An Os dopant on a Si site in 4H-silicon carbide (4H polytype, charge +2, spin 1, on the quasi-cubic site of Si, about C3v symmetry, nucleus: Si with 4 C at 1.86 to 1.94 Å, 3.11 Å from the atom with the most spin, mean of 3 alike) was studied in r2SCAN on HSE06 geometries (remark: the isotropic part lacks core polarization), where its A_iso(²⁹Si) equals -21.8 MHz and its ²⁹Si dipolar hyperfine coupling T (A∥ = a_iso + 2T) equals -2.96 MHz.

A Cl atom (bonded to Mo, and to Ir of the surface; Cl-Mo 2.54 Å, Cl-surface Ir 2.41 Å) of intact adsorbed MoOCl4 on Ir(111) slab with a p(2×2) array of O adatoms in threefold fcc positions (¼ monolayer) (areal coverage of 0.98 per square nanometer) was studied in r2SCAN ΔSCF on r2SCAN+rVV10 geometries (remark: its lab check passed, but had no case like this; at best metastable, as a reacted form is lower), where its Cl 2p3/2 core-level binding energy (CLBE, Fermi-level reference, aligned to one measured peak) equals 198.09 eV.

Within rev-vdW-DF2//r2SCAN+rVV10, the reaction NMe2* + H* → HNMe2 (ligand's removal by adsorbed hydrogen; following HNMe2 → NMe2* + H*) on clean tungsten (110) surface (slab model with a 1.13 nm² lateral cell) (remark: not checked against measurements) is found to have an activation energy barrier (Ea) of 1.57 eV and an overall kinetic barrier for reaction and desorption (largest cumulative climb between any state and a later one) of 2.15 eV.

A Ga atom (bonded to 4 O; 3.80 Å from the defect) (the higher in coupling of 2 such) at an O vacancy with one H 3.9 Å away (charge -1; as H on metal; the missing O was bonded to 4 Zn; the metals nearest to the vacant site are Zn at 1.6 Å, Zn at 1.8 Å, Zn at 1.9 Å, Zn at 2.1 Å and Zn at 2.9 Å) in amorphous gallium zinc oxide with an atomic Ga:Zn ratio of 1:2 was studied in HSE06 on r2SCAN geometries (remark: such values missed their lab check; a learned potential made the glass; it may ionize in a larger cell; metals trap two of the electrons, and in HSE06 such forms are almost never as stable as charge +1), where its nuclear quadrupole coupling constant C_Q of ⁷¹Ga equals 14.0 MHz.

Ge on Ga's site with added H near the interface of Si3N4 on the polar faces of GaN (3.2 Å into the GaN from interface 1, the Ga face, (0001), of GaN against Si3N4) was studied in TASK (remark: one site in one model; the passivant doesn't stay bonded at the defect; the same calculation in HSE06 missed its lab check), where its thermodynamic charge transition level ε(+2/0) referenced to the GaN valence band maximum equals 2.08 eV.

Si2Cl6 adsorbed on the clean β-Si3N4(0001) surface (coverage 0.67 per nm², reacted: split into Si2Cl4 (on N and Si) and 2 × Cl (on Si), 3 Si-Cl bonds opened and 1 Si-Cl bond formed) was studied in rev-vdW-DF2//r2SCAN+rVV10 (remark: not checked against measurements; the surface is metastable, as it has a lower form; other products may be lower), where its E_ads for reactive adsorption from the gas phase (negative if exothermic) equals -6.76 eV.

Within DD-r2SCAN, Fe on Hf's site in HfSiO4 (space group I41/amd) (in its lowest form at each charge) (remark: the spin is unsure; the supercell may bias an open shell's anisotropy; not checked against measurements) is found to have an algebraically smallest eigenvalue of Pij, the elastic dipole tensor, in the 0 charge state (positive if the crystal expands) of -6.7 eV, an intermediate principal elastic dipole component, charge 0 (sign convention: positive = expansive) of -3.1 eV and a largest principal value of the elastic dipole tensor in charge state 0 (positive for lattice expansion) of 1.4 eV.

An In atom (bonded to 5 O at 2.06 to 2.18 Å) in amorphous indium gallium oxide with an atomic In:Ga ratio of 1:5 (pristine, quenched model 3) was studied in HSE06 on r2SCAN geometries (remark: such values missed their lab check, which had only other elements; a learned potential made the glass), where its ¹¹⁵In quadrupole coupling C_Q (eQV_zz/h) equals 268 MHz.

the reaction Al(CH3)3* → Al(CH3)2* + CH3* on Al-terminated RuAl(100) precovered with 1.9 PF3 per nm² (1.07 nm² cell) was studied in harmonic transition-state theory on optB88-vdW//rev-vdW-DF2 (remark: the same calculation in rev-vdW-DF2 missed its lab check on clean surfaces' barriers; an adsorbed state may be short-lived), where its log10 of the forward rate coefficient in s⁻¹ at 200 °C equals 6.0, its log10 of the forward rate coefficient in s⁻¹ at 300 °C equals 7.3 and its log10 of the forward rate coefficient in s⁻¹ at 400 °C equals 8.2.

The band of the Zr-O stretch of O bonded to Hf and Zr (mixed with the antisymmetric Zr-O stretch of O bonded to Hf and three Zr; one mode per cell) at the reacting site after the step O-HfCl3* + H2O → O-HfCl2(OH)* + HCl (earlier: HfCl4 binds at O-H and loses Cl as HCl) on hydroxylated (-111) surface of monoclinic ZrO2 with 4.5 bridging OH groups per nm² (computational cell 1.3 nm² in area) was studied in rev-vdW-DF2 (remark: such values missed their lab check in r2SCAN+rVV10; the product may have lower forms; less sure, as it couples to atoms that were held), where its harmonic frequency equals 591 cm-1.

The complex formed by substitutional Pt and the Li interstitial in silicon (total magnetic moment 0 μB for q = +1 and 1 μB for q = 0) was studied in HSE06 (remark: the spin is unsure; such barriers missed their lab check, and real ones can be far lower), where its Marcus activation energy for electron capture by the defect in charge state +1 equals 0.73 eV and its Marcus activation energy for hole capture by the defect in charge state 0 equals 0.40 eV.

An In atom (bonded to 5 O at 2.09 to 2.20 Å) in amorphous indium zinc oxide with an atomic In:Zn ratio of 5:1 (pristine, quenched model 5) was studied in r²SCAN (remark: such values missed their lab check, which had only other elements; a learned potential made the glass), where its ¹¹⁵In quadrupole coupling C_Q (eQV_zz/h) equals 102 MHz and its EFG tensor asymmetry equals 0.77.

An ordered monolayer of the phosphonic acid C6H7O3P (R-PO(OH)2 → RPO3H* + ½ H2, R = phenyl) on pristine (111) facet of Al (4.15 molecules/nm², 2 per cell) was studied in BEEF-vdW on rev-vdW-DF2 geometries (remark: not checked against measurements), where its substrate workfunction (WF) before SAM deposition equals 4.27 eV.

A Rh dopant on a Zr site in zirconium disilicide (space group Cmcm) was studied in RPBE on r2SCAN geometries (remark: not checked against measurements), where its Rh impurity formation energy, referenced to bulk Rh and bulk Zr equals 1.93 eV.

Within B3LYP-D4/C-PCM, the fourth transition state in the aqueous cleavage of the Si-O bond of SiF3-OGa(OH)2(H2O) (a cluster model of a silicate of Ga) by H3PO4 (3 further explicit waters, etchant at 1 mol/L, associative path; at this point: 2 H transfers) is found to have an interatomic distance r(Si-O) for the bond to the departing group of 1.811 angstrom and a magnitude of the imaginary vibrational frequency of 519 cm-1.

Within PBEsol, a single Co adatom on the Ru(0001) surface alloy with 25 at.% Pb in the outermost layer (remark: a lower site may have been missed; the adatom is metastable, as it's lower once it enters or rearranges the surface; the added element's arrangement is assumed) is found to have a d_min(adatom–Ru) at the lowest-energy adsorption site of 2.32 angstrom, an elevation above the unadsorbed surface's outermost atom at the energetically lowest site of 0.71 angstrom, a net Bader charge at the lowest-energy adsorption site of 0.02 e and an abs(μ_spin) on the adatom (Hirshfeld, lowest site) of 1.54 μB.

Within r2SCAN+rVV10, AlN:Be (layered hexagonal, planarity enforced, Be = 18.8% of cations, compensating V_N = 6.25% of N sites) (0 GPa, Al39Be9N45 quasirandom supercell, single configuration) is found to have an effective coordination number of aluminum of 4.5, an average bond length of Al of 1.925 angstrom, an effective coordination number of beryllium of 3.3, an average bond length of Be of 1.768 angstrom, an effective coordination number of nitrogen of 4.5 and an average bond length of N of 1.896 angstrom.

Within r²SCAN, the complex formed by a Li dopant on a Ga site and a S dopant on an O site in β-gallium(III) oxide (space group C2/m) (ground-state configuration in each charge state) (remark: not checked against measurements) is found to have an algebraically smallest eigenvalue of Pij, the elastic dipole tensor, in the 0 charge state (positive if the crystal expands) of 0.2 eV, an intermediate principal elastic dipole component, charge 0 (sign convention: positive = expansive) of 11.0 eV and a largest principal value of the elastic dipole tensor in charge state 0 (positive for lattice expansion) of 13.3 eV.

Within r²SCAN, a Pd dopant on an Al site in aluminum nitride (total magnetic moment 1 μB for q = +2 and 2 μB for q = +1) (remark: one charge would lose its carrier to a band; such energies were too low in their lab check) is found to have a vertical emission energy for radiative electron capture at charge state +2 of 4.50 eV and a vertical optical transition energy for hole ionization at q = +2 of 0.40 eV.

The band of the O-H stretch of weakly hydrogen-bonded OH bonded to Hf and Si (one mode per cell) at the reacting site after the step Si-O-H* + HfCl4 → Si-O-HfCl3* + HCl (earlier: SiCl4 binds at O-H and loses Cl as HCl, then H2O replaces the grafted group's Cl with OH, releasing HCl (three times)) on α-cristobalite SiO2(101) surface with 4.9 single silanol groups per nm² (computational cell 1.6 nm² in area) was studied in r2SCAN+rVV10 (remark: such values missed their lab check in r2SCAN+rVV10; the product may have lower forms), where its harmonic frequency equals 3581 cm-1 and its harmonic frequency of the deuterated isotopologue (D replacing H) equals 2608 cm-1.

Re migration by the vacancy mechanism in Ti2N (space group P42/mnm) (on Ti's site, paired with a vacancy of Ti, rich limits set by the pure elements or spontaneous vacancies, ignoring other compounds) was studied in optB86b-vdW on r2SCAN geometries (remark: the same calculation in r2SCAN missed its lab check; diffusion in real samples may be far faster), where its Q with thermal equilibrium vacancies (Ti-rich limit) equals 7.09 eV and its Q with thermal equilibrium vacancies (N-rich limit) equals 4.91 eV.

CH3CC adsorbed on Al/Rh-terminated RhAl(110) precovered with 4.9 AlCl per nm² (1.01 nm² cell) was studied in RPBE//rev-vdW-DF2 (remark: the same calculation in rev-vdW-DF2 missed its lab check on clean surfaces), where its ΔE_form (ref. CH4(g) and H2(g)) equals 5.02 eV and its adsorption energy penalty vs. the clean surface (positive = weaker binding) equals 0.62 eV.

Within LAK on r2SCAN geometries, an O atom (bonded to 1 In, 1 Ga and 2 Zn; 3.74 Å from the defect) at an O vacancy (charge +2; the missing O was bonded to 1 Ga and 3 Zn; nearest metals Zn at 2.1 Å, Zn at 2.3 Å, Ga at 2.9 Å, Zn at 2.9 Å and Zn at 3.4 Å) in In-Ga-Zn oxide (amorphous, 1:1:2 metal atomic ratio) (remark: such values missed their lab check; a learned potential made the glass; the sign means little, as η is near 1) is found to have a C_Q (e²qQ/h) of ¹⁷O of -2.97 MHz.

H2O2/NH3-mediated oxidation of the Ge-Ge bond of Ge(GeH3)3-GeH3 (cluster model for Ge) in water (+3 explicit H2O, [preassociated etchant] = 1 M, one-step oxidation) was studied in LC-ωPBE-D3(BJ)/SMD//B3LYP-D4 (remark: this method missed its lab check), where its G_rel of the reactant complex (RC) at 25 °C, with the infinitely separated reactants set to zero equals 23.9 kJ mol⁻¹, its ΔGTS relative to separated reactants, 2 Ge-O bond formations, Ge-Ge scission, O-O scission and H transfer, 25 °C equals 164.3 kJ mol⁻¹ and its free energy of the product complex with respect to the isolated reactants at 25 °C equals -312.1 kJ mol⁻¹.